Calculated properties

1. thermal ALD of W on W(110) from WBr5, then N2H4, doses: 10 Pa for 2 s then 100 Pa for 10 s, with 5 s purges: a mean-field microkinetic model on r2SCAN+rVV10//rev-vdW-DF2 (worse than guessing on published processes) (remark: this model missed its lab check; saturation is unsure, as dense layers rebuild the surface; no growth of W, with solid W2N favoured; that may be false, as this functional puts deposition too far uphill) net W loading per cycle at T = 100 °C 0.00 atoms/nm², net W loading per cycle at T = 200 °C 0.00 atoms/nm², net W loading per cycle at T = 300 °C 0.00 atoms/nm²